Computed values

With ωB97X-D3(BJ), we obtain for gaseous tBuF⁺ (doublet, cation of: tert-butyl fluoride) a lowest CH3 Hirshfeld group charge of 0.21 e, a highest net charge on an individual CH3 group from Hirshfeld population analysis of 0.37 e, a Hirshfeld atomic charge of the C with no bonds to H of 0.20 e, a Hirshfeld partial charge on fluorine of 0.02 e, a minimum Hirshfeld spin population of an individual CH3 moiety of 0.09 and a highest Hirshfeld spin population on one CH3 group of 0.50. Calculations on an O atom (bonded to 5 In; to 4 In without the defect; 2.38 Å from the defect) at interstitial H (charge -1; as H on metal; nearest metals In at 1.8 Å, In at 2.0 Å, In at 2.2 Å, In at 3.0 Å and In at 3.4 Å) in amorphous In2O3 (a-In2O3) with LAK on r2SCAN geometries (remark: such values missed their lab check; a learned potential made the glass; usually not the lowest form at this charge; includes a lasting rearrangement of the glass) yield a NQCC C_Q for ¹⁷O of -2.12 MHz. With rev-vdW-DF2, we obtain for the Al[CH3CH(CH2)CH3]3I adsorbate on the Al-terminated Al3Ti(110) slab (remark: this method missed its lab check) an energy of formation from Al(s), CH4(g), HI(g) and H2(g) of 5.23 eV. Calculations on an O atom (in a molecule with no bond to the surface; bonded to C and Si; one of 4 alike) of intact adsorbed Si(OEt)4 on amorphous SiO2 with 4.1 OH per nm² (coverage 0.69 per nm²) with r2SCAN on r2SCAN+rVV10 geometries (remark: one small patch, and a learned potential made the glass; the surface is metastable, as it has a lower form) yield a Q_Bader of O (ground state) of -1.39 e, an atoms-in-molecules (AIM) charge on O with the core vacancy present and its charge counted of -0.79 e, a Bader electron gain ΔN of the adsorbate in response to core ionization (overestimates the transferred charge) of 0.05 and a highest minus lowest initial-state O 1s core-level shift (CLS) among like atoms of 0.63 eV. Calculations on a Ga atom (bonded to 4 O; 3.17 Å from the defect) at an O vacancy (charge +2; the missing O was bonded to 2 In and 2 Zn; nearest metals Zn at 1.9 Å, In at 2.2 Å, In at 2.3 Å, Zn at 2.6 Å and Ga at 3.2 Å) in amorphous In-Ga-Zn-O (In:Ga:Zn = 5:1:6) with DFT (r2SCAN) (remark: such values missed their lab check; a learned potential made the glass) yield a nuclear quadrupole coupling constant C_Q of ⁷¹Ga of 27.3 MHz and an asymmetry parameter η of the electric field gradient tensor of 0.03. With RPBE//rev-vdW-DF2, we obtain for surface-bound Si(CH3)3(OC(CF3)(CHC(CF3)(O))) on Ru(0001) (remark: the same calculation in rev-vdW-DF2 missed its lab check) an adsorption energy ΔE_ads (exothermic negative) of 0.20 eV and a formation energy, gas references CH4, SiH4, H2O, HF and H2 of 12.30 eV. With DFT (r2SCAN), we obtain for the Σ29 (423)[11-2] symmetric tilt grain boundary in bcc W a maximum interstitial hole radius (hole center to nearest nucleus) of 2.16 Å. Calculations on the reaction SiCl4(g) → SiCl3* + Cl* (dissociative adsorption) at two bonded surface atoms (bare Si and bare Si) on otherwise H-terminated Si(110) (A = 1.25 nm² per surface cell) with transition-state theory on r2SCAN+rVV10 (remark: this method missed its lab check on barriers) yield a log10(rate/s⁻¹) per free site from the gas at 1 Torr, 400 °C of 0.5, a log10(rate/s⁻¹) per free site from the gas at 1 Torr, 600 °C of 0.8, a log10(rate/s⁻¹) per free site from the gas at 1 Torr, 800 °C of 1.0, a log10(rate/s⁻¹) per free site from the gas at 1 Torr, 1000 °C of 1.1, a common logarithm of the rate constant in s⁻¹ for the adsorbed reactant to cross the barrier at 400 °C of 9.0 and a common logarithm of the rate constant in s⁻¹ for the adsorbed reactant to cross the barrier at 600 °C of 9.6. Calculations on the gas-phase ion-pair formation e⁻ + InFCl2 → InFCl⁺ + Cl⁻ + e⁻ with CCSD(T)//ωB97X-D3(BJ) (remark: not checked against measurements) yield an Eth (thermochemical, 0 K) of 8.65 eV. With rev-vdW-DF2//r2SCAN+rVV10, we obtain for the reaction O-H* + Hf(NMe2)4 → O-Hf(NMe2)3* + HNMe2 (Hf(NMe2)4 = tetrakis(dimethylamido)hafnium) at a full inhibitor layer of benzenethiol (bound by PhSH + OH* → C6H5S* + H2O; 4.2 per nm²), less one molecule per cell, on amorphous HfO2 with 6.7 OH per 100 Å² of surface (A = 1.19 nm² per cell) (remark: not checked against measurements; a surface atom is drawn up, over an unknown barrier; from a constrained structure, not a true saddle; one patch of a glass that a learned potential made) an ETS relative to the separated reactants of 0.81 eV, an energy barrier with respect to the adsorbed state of 1.54 eV and a change in transition-state energy due to the inhibitor (inhibited − uninhibited, most favorable site on each) of 2.48 eV. With DFT (r2SCAN), we obtain for a Zn atom (bonded to 3 O; to 4 O without the defect; 1.70 Å from the defect) at an O vacancy holding one H (charge -1; as H on metal; the missing O was bonded to 3 In and 1 Zn; nearest metals Zn at 1.5 Å, Zn at 1.7 Å, Zn at 1.8 Å, Zn at 2.4 Å and Zn at 3.2 Å) in amorphous InGaZnO4 (a-InGaZnO4) (remark: not checked against measurements; a learned potential made the glass; metals trap two of the electrons, and in HSE06 such forms are almost never as stable as charge +1; includes a lasting rearrangement of the glass; without the cell's charged background, about 0.2 eV higher per unit of positive charge; with the core hole its sign may differ) an initial-state Zn 1s core-level binding energy shift relative to the Zn average in the defect-free film of 0.63 eV and a ΔEB(Zn 1s, initial state) with respect to the same site in the defect-free cell of 0.70 eV. With HSE06 on r2SCAN geometries, we obtain for an In atom (bonded to 5 O; 2.73 Å from the defect) at interstitial H (charge +1; as a hydroxyl; nearest metals Zn at 2.4 Å, In at 2.7 Å, In at 2.7 Å, Zn at 2.8 Å and In at 2.9 Å) in amorphous In-Zn mixed oxide with a molar In-to-Zn ratio of 2:1 (remark: such values missed their lab check, which had only other elements; a learned potential made the glass; includes a lasting rearrangement of the glass; the sign means little, as η is near 1) a C_Q(¹¹⁵In) of -142 MHz.